Formula  Space group  Functional  Modulus of rigidity (G) [GPa]  E [GPa]
Mn3GaC  Pm-3m  r²SCAN  70  174
FeNbO4  C2/m  r2SCAN+rVV10  60  162
Zr4GeC2  Cmcm  r²SCAN  100  251
La2Ru2Sn  C2/c  r²SCAN  27  74
Sc3Cu  Pnma  r²SCAN  37  92
Hf2Pt3Zn  P4mm  r²SCAN  68  182
BaMg2P2  P-3m1  r2SCAN+rVV10  42  100
SrNiTeO6  P312  r2SCAN+rVV10  56  144
Y2Cd3Si  Pmc21  r²SCAN  44  108
SrAcRh  Pnma  r²SCAN  10  28
La5InTe4  I4/m  r2SCAN+rVV10  28  73
Ca3Al2Ge3O12  Ia-3d  r²SCAN  94  234
ZnSnN2  Pmc21  r²SCAN  71  184
K2SiAs2  Ibam  r2SCAN+rVV10  12  31
Ag2SiS3  Cmc21  r²SCAN  15  41
CaLa2Sb2  I4/mmm  r²SCAN  28  70